Relaxed structures from a DFT study of the reaction B-O-H* + Ti(OMe)4 → B-O-Ti(OMe)3* + MeOH (next cycle's ligand exchange; following O-H* + BCl3 → O-BCl2* + HCl and then O-BCl2* + H2O → O-BCl(OH)* + HCl and then O-BCl(OH)* + H2O → O-B(OH)2* + HCl; the grafted B is bonded to one O of the surface) on α-cristobalite SiO2(101) with 4.9 single silanols per nm²

They can include metastable forms, forms that only their symmetry keeps from distorting, and reference structures, such as a clean host or a free molecule. Many lattices were held, and may come from another functional. Learned potentials proposed many of the starting structures, and made any amorphous part.

A slab (1 B, 4 C, 29 H, 70 O, 32 Si and 1 Ti atoms), relaxed in r2SCAN+rVV10 with the first 40 atoms held:
137
Lattice="12.8567 0 0 -2.0524 12.6918 0 0 0 27.5" pbc="T T F"
H 7.08 2.814 6
H 3.353 5.987 6
H -0.375 9.16 6
H 8.755 12.333 6
H 1.73 0.184 6.474
H 10.859 3.357 6.474
H 7.132 6.53 6.474
H 3.405 9.703 6.474
O 5.86 1.102 7.332
O 2.133 4.275 7.332
O 11.262 7.448 7.332
O 7.535 10.621 7.332
Si 6.589 2.542 7.355
Si 2.862 5.715 7.355
Si -0.866 8.888 7.355
Si 8.264 12.061 7.355
Si 2.254 0.294 7.843
O 9.266 0.518 7.774
Si 11.383 3.467 7.843
O 5.539 3.691 7.774
Si 7.656 6.64 7.843
O 1.812 6.864 7.774
Si 3.929 9.813 7.843
O 10.942 10.037 7.774
O 0 2.816 7.898
O 9.129 5.989 7.898
O 5.402 9.162 7.898
O 1.675 12.335 7.898
Si 5.232 0.017 8.345
O 2.383 1.84 8.29
Si 1.505 3.19 8.345
O 11.512 5.013 8.29
Si 10.634 6.363 8.345
O 7.785 8.186 8.29
Si 6.907 9.536 8.345
O 4.058 11.358 8.29
O 7.806 2.577 8.414
O 4.078 5.75 8.414
O 0.351 8.923 8.414
O 9.48 12.096 8.414
Si 10.777 11.239 8.848
Si 9.108 1.72 8.855
O 10.409 2.678 8.865
Si 5.377 4.89 8.85
O 6.678 5.849 8.867
Si 1.649 8.065 8.857
O 2.955 9.017 8.867
O -0.772 12.189 8.868
O 5.233 0.646 9.833
O 1.538 3.849 9.812
O 10.675 7.006 9.822
O 6.924 10.162 9.84
O 5.185 4.29 10.339
O 10.536 10.666 10.337
O 8.941 1.153 10.358
O 1.446 7.501 10.36
O 0.146 2.119 11.21
O 9.202 5.321 11.192
Si 4.615 0.392 11.303
Si 0.883 3.562 11.251
Si 9.994 6.734 11.251
O 5.455 8.519 11.26
Si 6.271 9.926 11.294
O 1.801 11.648 11.288
O -0.179 4.733 11.591
O 8.974 7.934 11.592
O 3.576 1.576 11.672
O 5.288 11.137 11.683
Si 9.434 1.364 11.889
Si 5.668 4.496 11.869
Si 1.915 7.667 11.904
Si 11.06 10.843 11.856
O -0.328 10.19 11.992
O 10.912 0.763 12.13
O 7.148 3.903 12.115
O 3.388 7.035 12.107
O 5.776 6.071 12.223
O 9.546 2.934 12.268
Si 8.691 4.297 12.347
Si 4.925 7.432 12.334
O 2.033 9.221 12.331
O -1.643 12.396 12.269
O 5.802 0.439 12.392
Si 12.468 1.105 12.366
O 2.05 3.621 12.363
O 11.14 6.725 12.394
O 7.42 9.864 12.438
Si 1.189 10.598 12.36
Si -0.399 5.853 12.74
O 8.397 0.59 12.847
Si 3.343 2.738 12.784
O 4.637 3.716 12.837
O 0.869 6.853 12.833
Si 8.778 9.036 12.765
O 10.023 10.066 12.825
Si 5.064 12.284 12.823
O -0.137 1.814 13.815
O 8.895 5.025 13.798
O 5.159 8.078 13.83
O 1.249 11.291 13.809
H 5.948 8.639 13.955
H 0.783 1.804 14.128
O 2.931 2.139 14.225
H 9.796 4.988 14.152
O -0.731 5.124 14.161
H 8.661 7.343 14.222
O 8.554 8.303 14.195
H -0.412 4.217 14.268
O 4.746 11.69 14.274
H 3.424 1.402 14.65
H 5.179 10.922 14.727
H 6.496 5.459 14.919
B 1.914 11.438 14.992
H 4.751 5.131 15.083
O 2.934 7.866 15.339
H 1.148 6.85 15.424
H 2.382 9.528 15.382
O 4.061 0.043 15.46
C 5.663 5.404 15.628
O 5.754 9.672 15.655
O 2.378 10.435 15.763
C 1.951 7.167 16.095
Ti 4.635 8.173 16.052
H 4.616 0.098 16.243
O 5.508 6.631 16.302
H 6.98 11.205 16.276
H 5.881 4.619 16.36
H 7.698 9.579 16.361
C 6.78 10.154 16.512
H 2.38 6.276 16.569
H 1.536 7.809 16.881
H 6.483 10.081 17.565
O 4.22 8.647 17.731
H 4.171 10.68 18.083
C 3.787 9.739 18.494
H 2.693 9.794 18.496
H 4.142 9.625 19.524

A slab (1 B, 4 C, 29 H, 70 O, 32 Si and 1 Ti atoms), relaxed in r2SCAN+rVV10 with the first 40 atoms held:
137
Lattice="12.8567 0 0 -2.0524 12.6918 0 0 0 27.5" pbc="T T F"
H 7.08 2.814 6
H 3.353 5.987 6
H -0.375 9.16 6
H 8.755 12.333 6
H 1.73 0.184 6.474
H 10.859 3.357 6.474
H 7.132 6.53 6.474
H 3.405 9.703 6.474
O 5.86 1.102 7.332
O 2.133 4.275 7.332
O 11.262 7.448 7.332
O 7.535 10.621 7.332
Si 6.589 2.542 7.355
Si 2.862 5.715 7.355
Si -0.866 8.888 7.355
Si 8.264 12.061 7.355
Si 2.254 0.294 7.843
O 9.266 0.518 7.774
Si 11.383 3.467 7.843
O 5.539 3.691 7.774
Si 7.656 6.64 7.843
O 1.812 6.864 7.774
Si 3.929 9.813 7.843
O 10.942 10.037 7.774
O 0 2.816 7.898
O 9.129 5.989 7.898
O 5.402 9.162 7.898
O 1.675 12.335 7.898
Si 5.232 0.017 8.345
O 2.383 1.84 8.29
Si 1.505 3.19 8.345
O 11.512 5.013 8.29
Si 10.634 6.363 8.345
O 7.785 8.186 8.29
Si 6.907 9.536 8.345
O 4.058 11.358 8.29
O 7.806 2.577 8.414
O 4.078 5.75 8.414
O 0.351 8.923 8.414
O 9.48 12.096 8.414
Si 9.111 1.723 8.847
Si 1.643 8.062 8.846
Si 10.775 11.239 8.849
O 10.41 2.681 8.863
Si 5.377 4.892 8.857
O 6.68 5.848 8.866
O 2.953 9.012 8.872
O -0.771 12.186 8.869
O 5.258 0.62 9.841
O 1.582 3.831 9.823
O 10.697 7.014 9.816
O 6.901 10.152 9.849
O 8.954 1.159 10.347
O 1.386 7.448 10.321
O 10.517 10.673 10.337
O 5.188 4.33 10.363
O 0.208 2.086 11.201
O 9.22 5.331 11.174
Si 10.026 6.731 11.247
Si 4.663 0.36 11.319
Si 0.949 3.523 11.267
O 5.488 8.505 11.313
Si 6.301 9.914 11.332
O 1.846 11.621 11.329
O -0.112 4.698 11.605
O 9.017 7.93 11.603
O 3.625 1.552 11.665
Si 1.917 7.614 11.833
Si 11.084 10.822 11.844
O 5.331 11.121 11.777
Si 9.478 1.393 11.862
Si 5.684 4.514 11.896
O -0.307 10.155 11.905
O 3.383 6.957 11.975
O 10.95 0.771 12.086
O 7.17 3.918 12.098
O 9.597 2.964 12.238
Si 8.712 4.309 12.331
O 5.772 6.077 12.318
O 2.054 9.159 12.256
Si 1.2 10.532 12.342
O -1.61 12.371 12.28
O 5.846 0.426 12.411
Si 12.505 1.082 12.352
O 2.091 3.552 12.411
O 11.185 6.692 12.379
Si 4.882 7.426 12.355
O 7.484 9.867 12.438
Si -0.364 5.818 12.74
O 8.443 0.651 12.829
Si 3.408 2.681 12.807
O 0.905 6.834 12.849
Si 8.822 9.025 12.783
O 10.077 10.044 12.842
O 4.671 3.7 12.86
Si 5.135 12.322 12.866
O -0.126 1.803 13.802
O 8.909 5.037 13.784
O 4.828 8.076 13.845
O 1.204 11.105 13.84
H 0.774 1.734 14.159
O 3.062 2.021 14.243
H -0.451 4.145 14.211
H 9.802 4.984 14.154
O -0.682 5.083 14.162
H 8.678 7.313 14.196
O 8.623 8.278 14.208
H 5.553 8.64 14.185
O 4.929 11.863 14.377
H 3.567 1.258 14.591
H 2.843 5.647 14.599
H 1.772 7.798 14.843
H 5.237 11.023 14.827
B 2.169 11.131 14.837
O 2.821 10.034 15.233
H 5.252 5.592 15.362
O 2.32 12.399 15.386
C 2.364 6.013 15.512
O 2.354 7.454 15.533
H 1.34 5.646 15.569
H 6.618 6.694 15.6
O 5.542 9.748 15.671
H 3.178 12.47 15.817
C 5.739 6.255 16.089
Ti 3.953 8.764 16.112
H 7.43 10.464 16.059
H 2.932 5.698 16.383
O 4.869 7.251 16.537
C 6.666 9.84 16.533
H 7.092 8.849 16.719
H 6.078 5.651 16.938
H 6.379 10.284 17.492
O 3.583 9.312 17.774
H 1.997 10.644 17.754
C 2.915 10.427 18.311
H 3.562 11.312 18.276
H 2.663 10.223 19.356

A slab (1 B, 4 C, 29 H, 70 O, 32 Si and 1 Ti atoms), relaxed in r2SCAN+rVV10 with the first 40 atoms held:
137
Lattice="12.8567 0 0 -2.0524 12.6918 0 0 0 27.5" pbc="T T F"
H 7.08 2.814 6
H 3.353 5.987 6
H -0.375 9.16 6
H 8.755 12.333 6
H 1.73 0.184 6.474
H 10.859 3.357 6.474
H 7.132 6.53 6.474
H 3.405 9.703 6.474
O 5.86 1.102 7.332
O 2.133 4.275 7.332
O 11.262 7.448 7.332
O 7.535 10.621 7.332
Si 6.589 2.542 7.355
Si 2.862 5.715 7.355
Si -0.866 8.888 7.355
Si 8.264 12.061 7.355
Si 2.254 0.294 7.843
O 9.266 0.518 7.774
Si 11.383 3.467 7.843
O 5.539 3.691 7.774
Si 7.656 6.64 7.843
O 1.812 6.864 7.774
Si 3.929 9.813 7.843
O 10.942 10.037 7.774
O 0 2.816 7.898
O 9.129 5.989 7.898
O 5.402 9.162 7.898
O 1.675 12.335 7.898
Si 5.232 0.017 8.345
O 2.383 1.84 8.29
Si 1.505 3.19 8.345
O 11.512 5.013 8.29
Si 10.634 6.363 8.345
O 7.785 8.186 8.29
Si 6.907 9.536 8.345
O 4.058 11.358 8.29
O 7.806 2.577 8.414
O 4.078 5.75 8.414
O 0.351 8.923 8.414
O 9.48 12.096 8.414
Si 10.778 11.24 8.848
Si 9.108 1.719 8.854
O 10.408 2.677 8.865
Si 5.378 4.889 8.852
O 6.677 5.85 8.866
Si 1.649 8.065 8.856
O 2.955 9.017 8.867
O -0.772 12.19 8.867
O 5.227 0.644 9.834
O 1.536 3.856 9.808
O 10.669 7.008 9.822
O 6.928 10.168 9.837
O 5.2 4.283 10.342
O 10.546 10.668 10.338
O 8.939 1.138 10.352
O 1.44 7.498 10.356
O 0.139 2.137 11.208
Si 0.877 3.58 11.246
O 9.188 5.338 11.203
O 5.436 8.535 11.237
Si 4.61 0.411 11.309
Si 9.987 6.747 11.253
Si 6.259 9.937 11.284
O 1.784 11.675 11.315
O -0.185 4.753 11.578
O 8.974 7.955 11.594
O 3.584 1.61 11.669
O 5.278 11.152 11.667
Si 9.432 1.359 11.882
Si 5.67 4.51 11.875
Si 1.908 7.678 11.897
Si 11.061 10.858 11.859
O -0.332 10.202 12.021
O 10.912 0.765 12.128
O 3.379 7.039 12.101
O 9.544 2.933 12.236
O 7.147 3.924 12.155
O 5.776 6.092 12.194
Si 4.915 7.445 12.312
O 2.033 9.233 12.31
O -1.639 12.414 12.26
O 5.803 0.458 12.393
Si 12.466 1.119 12.363
O 2.043 3.648 12.358
Si 8.7 4.299 12.356
O 11.134 6.742 12.395
O 7.399 9.87 12.439
Si 1.188 10.609 12.381
Si -0.404 5.867 12.734
O 8.397 0.589 12.846
Si 3.336 2.767 12.784
O 4.627 3.751 12.848
O 0.861 6.868 12.83
Si 8.767 9.059 12.763
O 10.006 10.095 12.822
Si 5.058 12.29 12.816
O -0.141 1.829 13.811
O 8.958 4.994 13.812
O 5.148 8.092 13.805
O 1.261 11.271 13.841
H 5.935 8.653 13.937
H 0.782 1.828 14.119
H 9.874 4.951 14.129
O -0.742 5.126 14.148
O 2.908 2.161 14.216
O 8.532 8.336 14.199
H -0.417 4.222 14.254
H 8.773 7.404 14.269
O 4.736 11.68 14.261
H 3.401 1.425 14.647
H 6.749 6.068 14.642
H 5.138 10.889 14.695
B 1.902 11.469 15.031
H 5.867 4.687 15.328
O 2.859 7.959 15.335
O 4.045 0.094 15.445
H 2.022 6.066 15.4
H 2.36 9.578 15.519
C 6.343 5.645 15.565
H 0.89 7.415 15.611
O 5.684 9.62 15.679
C 1.894 7.055 15.855
O 2.348 10.505 15.857
Ti 4.594 8.098 16.018
O 5.404 6.511 16.147
H 4.565 0.175 16.25
H 7.169 5.469 16.262
H 7.596 9.803 16.441
H 6.625 11.294 16.427
C 6.592 10.212 16.596
H 1.987 6.959 16.944
H 6.286 10.025 17.631
O 4.202 8.43 17.736
H 2.421 9.286 18.324
H 3.849 10.321 18.479
C 3.486 9.291 18.578
H 3.611 8.968 19.617

A slab (1 B, 4 C, 29 H, 70 O, 32 Si and 1 Ti atoms), relaxed in r2SCAN+rVV10 with the first 40 atoms held:
137
Lattice="12.8567 0 0 -2.0524 12.6918 0 0 0 27.5" pbc="T T F"
H 7.08 2.814 6
H 3.353 5.987 6
H -0.375 9.16 6
H 8.755 12.333 6
H 1.73 0.184 6.474
H 10.859 3.357 6.474
H 7.132 6.53 6.474
H 3.405 9.703 6.474
O 5.86 1.102 7.332
O 2.133 4.275 7.332
O 11.262 7.448 7.332
O 7.535 10.621 7.332
Si 6.589 2.542 7.355
Si 2.862 5.715 7.355
Si -0.866 8.888 7.355
Si 8.264 12.061 7.355
Si 2.254 0.294 7.843
O 9.266 0.518 7.774
Si 11.383 3.467 7.843
O 5.539 3.691 7.774
Si 7.656 6.64 7.843
O 1.812 6.864 7.774
Si 3.929 9.813 7.843
O 10.942 10.037 7.774
O 0 2.816 7.898
O 9.129 5.989 7.898
O 5.402 9.162 7.898
O 1.675 12.335 7.898
Si 5.232 0.017 8.345
O 2.383 1.84 8.29
Si 1.505 3.19 8.345
O 11.512 5.013 8.29
Si 10.634 6.363 8.345
O 7.785 8.186 8.29
Si 6.907 9.536 8.345
O 4.058 11.358 8.29
O 7.806 2.577 8.414
O 4.078 5.75 8.414
O 0.351 8.923 8.414
O 9.48 12.096 8.414
Si 1.648 8.066 8.845
Si 9.108 1.72 8.854
O 10.41 2.676 8.864
Si 5.378 4.89 8.852
O 6.678 5.849 8.866
O 2.954 9.017 8.871
Si 10.779 11.239 8.852
O -0.771 12.19 8.867
O 5.238 0.65 9.826
O 1.556 3.841 9.818
O 10.685 7.01 9.818
O 6.9 10.148 9.847
O 5.187 4.295 10.342
O 1.414 7.48 10.334
O 10.571 10.671 10.349
O 8.935 1.156 10.356
O 0.173 2.102 11.204
O 9.222 5.327 11.193
Si 4.647 0.4 11.303
Si 0.905 3.545 11.258
Si 10.016 6.738 11.255
Si 6.297 9.933 11.333
O 1.849 11.645 11.317
O 5.485 8.524 11.351
O -0.159 4.71 11.601
O 9.001 7.94 11.597
O 3.582 1.563 11.664
O 5.311 11.143 11.732
Si 9.451 1.371 11.88
Si 5.694 4.488 11.868
Si 1.925 7.606 11.856
Si 11.092 10.846 11.872
O 3.405 6.989 12.019
O -0.283 10.215 12.024
O 10.927 0.752 12.087
O 7.174 3.885 12.082
O 9.584 2.942 12.254
Si 8.71 4.294 12.339
O 5.8 6.053 12.251
O 2.059 9.17 12.304
O -1.62 12.399 12.293
O 5.843 0.49 12.37
Si 12.473 1.099 12.358
O 2.064 3.59 12.386
O 11.174 6.72 12.385
Si 4.928 7.404 12.376
O 7.488 9.902 12.429
Si 1.242 10.583 12.369
Si -0.383 5.832 12.749
Si 3.375 2.724 12.777
O 4.665 3.698 12.835
O 0.903 6.817 12.825
Si 8.814 9.04 12.778
O 10.075 10.055 12.841
Si 5.085 12.319 12.848
O 8.426 0.613 12.856
O -0.172 1.827 13.805
O 8.884 5.019 13.795
O 4.989 7.949 13.903
O 1.426 11.193 13.864
H 2.794 9.183 13.976
H 0.718 1.756 14.181
O 3 2.096 14.23
H 9.776 4.988 14.17
O -0.723 5.103 14.164
H 8.603 7.33 14.189
O 8.627 8.295 14.204
H 5.582 8.691 14.231
H -0.441 4.183 14.256
O 4.734 11.784 14.303
H 3.266 5.543 14.411
H 3.56 1.412 14.614
O 2.893 9.598 14.849
H 5.103 10.957 14.759
B 2.163 10.774 14.948
C 2.956 5.732 15.448
H 6.213 5.918 15.45
O 5.555 9.706 15.495
H 1.95 5.317 15.578
O 2.933 7.105 15.72
H 7.152 10.934 15.928
H 3.647 5.204 16.118
Ti 4.178 8.375 16.13
O 2.122 11.447 16.11
H 7.39 9.224 16.348
C 6.661 10.038 16.326
C 6.388 6.316 16.457
H 7.386 6.771 16.484
O 5.417 7.266 16.802
H 2.66 10.986 16.779
H 6.368 5.486 17.172
H 6.325 10.249 17.347
O 3.499 9.301 17.557
H 1.737 8.366 18.132
C 2.633 8.822 18.569
H 3.142 8.073 19.185
H 2.331 9.657 19.209

A slab (1 B, 4 C, 29 H, 70 O, 32 Si and 1 Ti atoms), relaxed in r2SCAN+rVV10 with the first 40 atoms held:
137
Lattice="12.8567 0 0 -2.0524 12.6918 0 0 0 27.5" pbc="T T F"
H 7.08 2.814 6
H 3.353 5.987 6
H -0.375 9.16 6
H 8.755 12.333 6
H 1.73 0.184 6.474
H 10.859 3.357 6.474
H 7.132 6.53 6.474
H 3.405 9.703 6.474
O 5.86 1.102 7.332
O 2.133 4.275 7.332
O 11.262 7.448 7.332
O 7.535 10.621 7.332
Si 6.589 2.542 7.355
Si 2.862 5.715 7.355
Si -0.866 8.888 7.355
Si 8.264 12.061 7.355
Si 2.254 0.294 7.843
O 9.266 0.518 7.774
Si 11.383 3.467 7.843
O 5.539 3.691 7.774
Si 7.656 6.64 7.843
O 1.812 6.864 7.774
Si 3.929 9.813 7.843
O 10.942 10.037 7.774
O 0 2.816 7.898
O 9.129 5.989 7.898
O 5.402 9.162 7.898
O 1.675 12.335 7.898
Si 5.232 0.017 8.345
O 2.383 1.84 8.29
Si 1.505 3.19 8.345
O 11.512 5.013 8.29
Si 10.634 6.363 8.345
O 7.785 8.186 8.29
Si 6.907 9.536 8.345
O 4.058 11.358 8.29
O 7.806 2.577 8.414
O 4.078 5.75 8.414
O 0.351 8.923 8.414
O 9.48 12.096 8.414
Si 9.108 1.717 8.849
Si 10.779 11.24 8.847
O 10.406 2.679 8.865
Si 5.378 4.889 8.852
O 6.677 5.851 8.867
Si 1.649 8.065 8.854
O 2.955 9.017 8.867
O -0.772 12.192 8.866
O 5.232 0.632 9.84
O 1.547 3.86 9.806
O 10.62 7.006 9.832
O 6.95 10.183 9.827
O 8.944 1.099 10.33
O 5.197 4.282 10.34
O 10.564 10.665 10.337
O 1.438 7.494 10.351
O 0.136 2.152 11.194
Si 0.886 3.587 11.244
O 5.457 8.524 11.185
Si 4.614 0.406 11.315
O 9.19 5.365 11.286
Si 9.992 6.77 11.302
Si 6.256 9.94 11.254
O 1.778 11.677 11.336
O -0.167 4.764 11.58
O 5.255 11.144 11.622
O 3.599 1.613 11.67
O 9.002 7.98 11.709
Si 9.451 1.337 11.851
Si 5.685 4.497 11.871
Si 1.924 7.673 11.887
Si 11.077 10.877 11.856
O -0.328 10.198 12.047
O 10.93 0.74 12.105
O 7.153 3.888 12.132
O 3.4 7.035 12.068
O 9.56 2.913 12.164
O 5.794 6.082 12.191
O -1.595 12.438 12.23
Si 12.478 1.123 12.343
Si 4.937 7.436 12.264
O 2.051 9.229 12.295
O 5.806 0.443 12.407
O 2.049 3.64 12.36
Si 8.704 4.263 12.378
O 11.18 6.76 12.398
O 7.365 9.888 12.438
Si 1.197 10.597 12.395
Si -0.375 5.871 12.744
O 8.416 0.566 12.819
Si 3.347 2.768 12.786
O 4.635 3.754 12.85
O 0.9 6.864 12.839
Si 8.759 9.13 12.823
O 9.995 10.171 12.826
Si 5.074 12.277 12.782
O 5.188 8.138 13.738
O -0.144 1.827 13.797
H 5.921 8.777 13.762
O 8.91 4.817 13.885
O 1.29 11.224 13.871
H 0.775 1.824 14.114
O 2.926 2.151 14.217
H -0.423 4.205 14.238
H 9.812 5.01 14.173
O -0.689 5.131 14.16
O 4.793 11.626 14.227
O 8.55 8.491 14.294
H 3.433 1.42 14.636
H 5.286 10.867 14.6
H 7.076 6.283 14.718
H 7.834 8.846 14.843
H 6.165 4.785 15.036
B 1.98 11.449 15.028
H 2.192 6.046 15.3
O 2.983 7.961 15.319
O 4.134 0.081 15.414
C 6.544 5.711 15.481
H 2.469 9.569 15.525
H 1.04 7.351 15.638
O 5.995 9.524 15.602
C 2.061 7.002 15.818
Ti 4.745 8.071 15.93
O 2.47 10.501 15.851
O 5.467 6.447 16.022
H 4.687 0.179 16.195
H 7.316 10.973 16.246
H 7.25 5.455 16.277
C 6.493 10.366 16.64
H 2.198 6.843 16.895
H 5.707 11.039 16.997
H 6.86 9.775 17.485
O 4.4 8.437 17.647
H 2.566 9.201 18.197
C 3.586 9.089 18.581
H 3.98 10.088 18.8
H 3.563 8.51 19.511

A slab (1 B, 4 C, 29 H, 70 O, 32 Si and 1 Ti atoms), relaxed in r2SCAN+rVV10 with the first 40 atoms held:
137
Lattice="12.8567 0 0 -2.0524 12.6918 0 0 0 27.5" pbc="T T F"
H 7.08 2.814 6
H 3.353 5.987 6
H -0.375 9.16 6
H 8.755 12.333 6
H 1.73 0.184 6.474
H 10.859 3.357 6.474
H 7.132 6.53 6.474
H 3.405 9.703 6.474
O 5.86 1.102 7.332
O 2.133 4.275 7.332
O 11.262 7.448 7.332
O 7.535 10.621 7.332
Si 6.589 2.542 7.355
Si 2.862 5.715 7.355
Si -0.866 8.888 7.355
Si 8.264 12.061 7.355
Si 2.254 0.294 7.843
O 9.266 0.518 7.774
Si 11.383 3.467 7.843
O 5.539 3.691 7.774
Si 7.656 6.64 7.843
O 1.812 6.864 7.774
Si 3.929 9.813 7.843
O 10.942 10.037 7.774
O 0 2.816 7.898
O 9.129 5.989 7.898
O 5.402 9.162 7.898
O 1.675 12.335 7.898
Si 5.232 0.017 8.345
O 2.383 1.84 8.29
Si 1.505 3.19 8.345
O 11.512 5.013 8.29
Si 10.634 6.363 8.345
O 7.785 8.186 8.29
Si 6.907 9.536 8.345
O 4.058 11.358 8.29
O 7.806 2.577 8.414
O 4.078 5.75 8.414
O 0.351 8.923 8.414
O 9.48 12.096 8.414
Si 9.111 1.722 8.849
Si 10.77 11.237 8.846
O 10.41 2.681 8.864
Si 5.377 4.891 8.856
O 6.68 5.847 8.866
Si 1.65 8.067 8.851
O 2.955 9.019 8.869
O -0.772 12.181 8.871
O 1.554 3.832 9.823
O 10.69 7.007 9.821
O 6.92 10.162 9.835
O 5.257 0.607 9.851
O 10.461 10.658 10.319
O 8.962 1.153 10.351
O 5.183 4.316 10.356
O 1.446 7.501 10.352
O 0.222 2.055 11.211
O 9.219 5.3 11.162
Si 10.013 6.708 11.247
Si 4.65 0.343 11.327
Si 0.929 3.511 11.27
O 5.504 8.494 11.279
Si 6.298 9.911 11.302
O 1.807 11.617 11.316
O -0.154 4.658 11.631
O 8.986 7.894 11.607
O 3.632 1.547 11.68
O 5.309 11.118 11.699
O -0.337 10.104 11.801
Si 11.054 10.78 11.815
Si 9.48 1.372 11.871
Si 5.683 4.499 11.888
Si 1.928 7.645 11.888
O 10.952 0.757 12.107
O 7.166 3.892 12.089
O 3.408 7.039 12.09
O 9.588 2.94 12.256
Si 8.707 4.288 12.326
O 5.79 6.063 12.287
Si 1.119 10.553 12.325
O -1.624 12.321 12.265
O 5.82 0.354 12.441
Si 12.515 1.047 12.359
O 2.091 3.566 12.392
O 11.161 6.673 12.388
Si 4.945 7.437 12.377
O 2.029 9.198 12.358
O 7.483 9.888 12.405
Si -0.376 5.81 12.745
O 8.435 0.617 12.825
Si 3.396 2.69 12.807
O 0.889 6.815 12.809
Si 8.788 9.009 12.765
O 10.078 9.988 12.837
Si 5.144 12.277 12.837
O 4.667 3.698 12.859
O -0.087 1.742 13.815
O 8.903 5.03 13.773
O 0.991 11.146 13.803
O 5.043 8.1 13.861
H 0.836 1.731 14.121
H 9.797 4.974 14.139
H 5.912 8.408 14.149
O 3.016 2.044 14.239
O -0.682 5.115 14.19
H 8.642 7.323 14.212
O 8.5 8.279 14.19
H 2.972 9.631 14.165
H -0.401 4.195 14.286
O 5.121 11.686 14.333
H 2.355 5.679 14.517
H 3.499 1.26 14.592
H 4.362 11.13 14.598
O 2.956 10.206 14.951
B 1.77 11.156 14.979
H 3.919 6.099 15.257
O 2.134 12.501 15.305
C 2.832 6.155 15.378
O 2.43 7.505 15.446
H -0.973 10.634 15.743
H 2.78 12.575 16.012
O 1.054 10.461 16.125
H 2.541 5.622 16.29
H 5.327 10.033 16.499
C -0.248 10.892 16.52
Ti 2.248 8.88 16.565
H 0.029 6.701 16.741
H -0.236 11.976 16.664
H 5.575 8.358 17.056
C 5.123 9.323 17.309
H -0.979 7.954 17.501
O 3.735 9.175 17.512
H -0.502 10.397 17.456
C -0.065 7.36 17.613
O 1.059 8.198 17.735
H 5.58 9.696 18.23
H -0.16 6.747 18.516

A slab (1 B, 3 C, 25 H, 69 O, 32 Si and 1 Ti atoms), relaxed in r2SCAN+rVV10 with the first 40 atoms held:
131
Lattice="12.8567 0 0 -2.0524 12.6918 0 0 0 27.5" pbc="T T F"
H 7.08 2.814 6
H 3.353 5.987 6
H -0.375 9.16 6
H 8.755 12.333 6
H 1.73 0.184 6.474
H 10.859 3.357 6.474
H 7.132 6.53 6.474
H 3.405 9.703 6.474
O 5.86 1.102 7.332
O 2.133 4.275 7.332
O 11.262 7.448 7.332
O 7.535 10.621 7.332
Si 6.589 2.542 7.355
Si 2.862 5.715 7.355
Si -0.866 8.888 7.355
Si 8.264 12.061 7.355
Si 2.254 0.294 7.843
O 9.266 0.518 7.774
Si 11.383 3.467 7.843
O 5.539 3.691 7.774
Si 7.656 6.64 7.843
O 1.812 6.864 7.774
Si 3.929 9.813 7.843
O 10.942 10.037 7.774
O 0 2.816 7.898
O 9.129 5.989 7.898
O 5.402 9.162 7.898
O 1.675 12.335 7.898
Si 5.232 0.017 8.345
O 2.383 1.84 8.29
Si 1.505 3.19 8.345
O 11.512 5.013 8.29
Si 10.634 6.363 8.345
O 7.785 8.186 8.29
Si 6.907 9.536 8.345
O 4.058 11.358 8.29
O 7.806 2.577 8.414
O 4.078 5.75 8.414
O 0.351 8.923 8.414
O 9.48 12.096 8.414
Si 9.111 1.722 8.846
Si 10.772 11.237 8.848
O 10.409 2.681 8.864
Si 5.377 4.892 8.856
O 6.68 5.847 8.866
Si 1.647 8.066 8.852
O 2.955 9.016 8.869
O -0.772 12.182 8.869
O 1.55 3.835 9.819
O 10.689 7.019 9.814
O 6.912 10.152 9.84
O 5.268 0.612 9.852
O 8.955 1.146 10.343
O 10.49 10.659 10.328
O 5.188 4.316 10.356
O 1.418 7.505 10.353
O 0.2 2.069 11.212
O 9.237 5.312 11.164
Si 10.022 6.727 11.246
Si 4.646 0.321 11.316
Si 0.925 3.518 11.267
O 5.518 8.479 11.308
Si 6.302 9.9 11.312
O 1.82 11.583 11.256
O -0.146 4.674 11.629
O 8.992 7.909 11.607
O 3.618 1.509 11.692
O 5.308 11.108 11.704
Si 11.053 10.796 11.835
Si 9.471 1.372 11.861
Si 5.686 4.491 11.89
Si 1.919 7.629 11.884
O -0.336 10.124 11.874
O 3.402 7.023 12.035
O 10.938 0.748 12.103
O 7.18 3.906 12.088
O 9.589 2.939 12.24
Si 8.723 4.296 12.322
O 5.776 6.049 12.313
Si 1.151 10.548 12.305
O -1.629 12.342 12.269
Si 12.497 1.06 12.361
O 2.101 3.562 12.371
O 11.18 6.704 12.375
Si 4.924 7.421 12.387
O 2.018 9.176 12.376
O 7.489 9.902 12.409
O 5.789 0.305 12.464
O 8.407 0.635 12.813
Si 3.391 2.675 12.801
O 4.685 3.655 12.847
Si -0.378 5.817 12.752
O 0.906 6.799 12.836
Si 8.788 9.017 12.773
O 10.071 10.003 12.843
Si 5.142 12.263 12.838
O -0.121 1.761 13.815
O 8.939 5.017 13.776
O 1.122 11.25 13.76
O 4.947 8.071 13.878
H 0.792 1.734 14.145
H 9.848 4.983 14.114
O 2.987 2.053 14.238
O -0.755 5.114 14.173
H 8.694 7.339 14.242
O 8.488 8.281 14.19
H -0.414 4.223 14.322
H 5.804 8.31 14.25
O 5.152 11.696 14.345
H 2.808 9.58 14.546
H 3.438 1.253 14.594
H 4.459 11.071 14.635
H 7.975 2.383 14.752
H 6.688 3.615 14.821
B 2.054 11.411 14.756
O 2.922 10.378 15.078
C 7.232 2.861 15.397
O 2.154 12.587 15.398
O 6.333 1.9 15.878
H 7.743 3.352 16.231
Ti 5.395 0.644 16.681
H 6.192 11.574 16.848
H 5.087 10.211 17.146
H 2.805 2.684 17.363
C 5.396 11.201 17.499
O 4.289 12.066 17.481
H 4.367 3.491 17.631
O 4.359 1.438 17.913
C 3.71 2.688 17.981
H 5.769 11.112 18.524
H 3.428 2.887 19.019
